gaseous ReMe3, name: trimethylrhenium by G0W0@ωB97X-D3(BJ)//ωB97X-D3(BJ) (remark: not checked against measurements) -> negative of the energy of occupied level 7 relative to vacuum, counted from the highest, degenerate levels grouped 11.5 eV, negative of the energy of occupied level 8 relative to vacuum, counted from the highest, degenerate levels grouped 13.8 eV, negative of the energy of occupied level 9 relative to vacuum, counted from the highest, degenerate levels grouped 14.1 eV, negative of the energy of occupied level 10 relative to vacuum, counted from the highest, degenerate levels grouped 14.4 eV, negative of the energy of occupied level 11 relative to vacuum, counted from the highest, degenerate levels grouped 21.9 eV
atomic Br adsorbate on a bare monoclinic HfO2(-111) slab, coverage 0.76 per nm² by r2SCAN+rVV10 -> E_def,surf 0.37 eV, E_int between the deformed adsorbate and surface -1.67 eV, nonlocal vdW term of the adsorption energy -0.21 eV, zero-point energy change upon adsorption (ΔZPE) 0.02 eV, maximum adsorbate vibrational wavenumber (harmonic approximation) 178 cm⁻¹
W_Ga near the a-HfO2/a-InGaZnO4 interface, 2.8 Å into the amorphous InGaZnO4 from interface 1 by HISS (remark: one site in one model; shallow levels aren't counted; includes a wider rearrangement of the stack) -> stable charge state across the a-InGaZnO4 band gap 3 e
amorphous SiO2 surface carrying 4.1 × 10¹⁴ OH/cm², band of the twist of CH2 bonded to two C (mixed with the twist of CH2 bonded to C and Si; one mode per cell) at the reacting site before the step O-H* + O-Si(nPr)Cl2* → (O)2Si(nPr)Cl* + HCl (earlier: Si(nPr)Cl3 binds at O-H and loses Cl as HCl), 1.5 nm² cell by rev-vdW-DF2 (remark: not checked against measurements; one small patch, and a learned potential made the glass) -> IR band intensity per simulation cell (electric field along the surface normal) 0.4 km/mol
amorphous ternary oxide containing indium and gallium in a mole ratio of 1 to 5, O atom (bonded to 3 Ga at 1.86 to 2.03 Å), defect-free, quenched sample 8 by LAK on r2SCAN geometries (remark: such values missed their lab check; a learned potential made the glass) -> ¹⁷O quadrupolar coupling constant C_Q 4.22 MHz
a Si vacancy with added H near the interface of nitrided SiO2 on 4H-SiC(11-20), 2.2 Å into the 4H-SiC from interface 1 by HSE (remark: one site in one model; a nearby site is lower; a lower state of another sort isn't counted; not checked against measurements) -> H trapping energy relative to the H interstitial 6.8 Å into 4H-SiC (positive = bound), E_F = E_C of 4H-SiC 3.32 eV
CoAl (Pm-3m), under a constant hydrostatic pressure of 4 GPa, in tension along [111], other stresses relaxed, stress and strain counted from the hydrostatic state by r²SCAN (remark: run without spin, though a magnetic state lies lower at the highest stress) -> length of the most stretched Co–Al bond at 27.5% tensile strain 3.094 Å, length of the most stretched Co–Al bond at 30% tensile strain 3.154 Å, length of the most stretched Co–Al bond at 32.5% tensile strain 3.215 Å
the gas-phase insertion WO2Cl2 + GeH2 → WO2(GeH2Cl)Cl by ωB97M-V//ωB97X-D3(BJ) (remark: this method missed its lab check on activation energies) -> TS enthalpy at 298 K relative to separated reactants (singlet pathway, step 2 of 2) -121.7 kJ mol⁻¹
amorphous phase of Hf2Si2O5N2, reaction Si-N + HBr → Si-Br + H-N of one molecule with one Si-N bond, at one 1.78 Å bond picked for a low product and as typical, with the attacked Si bonded to 3 O and 1 N, and the leaving N to 3 Si at angles of 116° and 120° to the bond by rev-vdW-DF2 on r2SCAN+rVV10 geometries (remark: the same calculation in r2SCAN+rVV10 missed its lab check on reaction energies; a learned potential made the glass; the search is unsure in glasses with a metal; the molecule falls apart with next to no barrier) -> Δ_rE relative to the infinitely separated molecule and glass, negative if exoergic -0.31 eV
the reaction H2O* + O* → 2 OH* on Si-terminated NbSi2(10-12) precovered with 13.7 O per nm², 1.53 nm² cell by RPBE//rev-vdW-DF2 (remark: the layer has a lower arrangement that the search missed; the surface itself rearranges; the layer rearranges into a higher form than its reference, and a lower one may exist; may include a further rebuilding of the surface; the barrier may be too low, as DFT didn't follow the whole path) -> ΔΔE_TS (covered − clean, each vs. gas phase) -0.42 eV
H at an interstitial site in amorphous In-Ge oxide (In:Ge = 5:1 at. ratio) by DD-PBE0 + transition-state theory with r2SCAN prefactors (remark: a learned potential made the glass; the activation energy is too high, to judge by measurements on In-Ga-Zn oxides) -> SD over samples of the activation energy for defect diffusion (charge +1, 100–400 °C) 0.19 eV
additional strontium atom in the amorphous Si2N2O matrix, mean over cells' lowest sites by r²SCAN (remark: not checked against measurements; a learned potential made the glass; the guest binds to a flaw of the glass in some cells) -> trap level E_t − E_v (2+/0) 1.70 eV
ruthenium monoaluminide (Pm-3m), random distribution of Ta on the Al sublattice, 11.8 per 100 lattice sites, or 24% of the Al sites by LDA on PBEsol geometries -> N(E_F) 0.55 states/(eV atom)
diamond-cubic germanium, H interstitial complexed with a substitutional C atom, at the measured lattice, charge 0, C3v symmetry, local vibrational mode: the 3rd highest of 4, 2-fold degenerate by HSE -> harmonic vibrational frequency (64-site supercell, single k-point) 564 cm⁻¹
HfSiO4 (I41/amd), Cu on Hf's site, charge -2, spin 1/2, about C2v symmetry, nucleus: Cu with 4 O at 2.06 to 2.11 Å, part of the defect and with the most spin by HSE (remark: transition-metal guests' couplings missed their lab check; the orbital term is left out, and may be large) -> anisotropic part (A∥ − A_iso)/2 of the ⁶³Cu hyperfine interaction -308 MHz
perovskite SrZrO3 with 1 C for Zr in 8 formula units, stress-free, space group P1 by DD-PBE0 on r2SCAN+rVV10 geometries (remark: not checked against measurements) -> theoretical E_g 6.05 eV
anatase-type TiO2–HfO2 superlattice with (001) stacking, 5 and 1 cation planes in turn, stress-free, space group C2 by GGA-PBEsol (remark: not checked against measurements; its symmetry isn't settled; a negative frequency is imaginary) -> minimum Γ-point optical phonon wavenumber (36-atom cell, without LO/TO splitting) -7 cm⁻¹, frequency of the highest zone-center optical mode (36 atoms per cell, no LO/TO splitting) 884 cm⁻¹
hafnium diboride (P6/mmm), Pt interstitial by optB86b-vdW on r2SCAN geometries (remark: not checked against measurements; may not be converged with the cell's size; it pushes an atom of B off its site) -> Pt defect formation energy (reference: elemental bulk Pt) 8.07 eV
W(110)-(2×1) with 0.5 ML of O in threefold hollow sites, surface W atom (bonded to O and 10 W, and to N of the adsorbate; 1.0 Å below the adsorbate-free surface's top heavy atom) beside the adsorbed product of the step SiH3(NiPr2) → SiH3* + NiPr2*, coverage 0.88 per nm² by RPBE ΔSCF on r2SCAN+rVV10 geometries (remark: its lab check passed, but had no case like this; the product may have lower forms) -> E_B(W 4f7/2) (E_F = 0, calibrated to one experimental line) 31.70 eV, W 4f7/2 core-level shift with respect to the substrate line 0.31 eV
diamond (carbon), substitutional Ge atom complexed with a substitutional Be atom, charge -1, spin 1/2, about C3v symmetry, nucleus: C with 4 C at 1.53 to 1.56 Å, 3.77 Å from the atom with the most spin, mean of 3 alike by PBEsol on HSE06 geometries -> A_iso(¹³C) 18.5 MHz, dipolar part of the ¹³C hyperfine interaction, (A∥ − A_iso)/2 2.88 MHz, atomic spin population (Voronoi partitioning) 0.027 electrons
the gas-phase reaction [Cd(OEt)2]2 → 2 Cd(OEt)2 by a collision-limit estimate on ωB97M(2)//PBE0-D3(BJ) (remark: not checked against measurements) -> maximum possible log10 k∞ at 200 °C, k∞ in s⁻¹ 1.2
clean (2×2) adatom-reconstructed Si(111) surface, with rest atoms, after uptake of 10.4 Cl atoms/nm², reaction HCl(g) → Cl(surface) + 1/2 H2(g), 1.53 nm² cell by r2SCAN+rVV10 (remark: this method missed its lab check on metals; a rebuilt layer, which a real surface needn't reach) -> mean ΔE_rxn from zero up to this coverage -1.55 eV
H diffusion along the Σ5 (001) twist grain boundary in fcc Ir by r²SCAN (remark: this method missed its lab check) -> ΔE_sub of H relative to the most stable H state there 0.78 eV, energy of the H interstitial relative to the lowest-energy H configuration there 0.00 eV
molybdenum mononitride (Pnma), S bound to the N vacancy, S next to 6 Mo and 6 N, including the vacancy's formation, S taken from S2 gas, removed N referred to the pure element by r²SCAN (remark: not checked against measurements; the defect's cell may have distorted, which slightly raises its energy) -> heat of solution without zero-point correction 1.23 eV, solution energy E_sol including zero-point energy 1.29 eV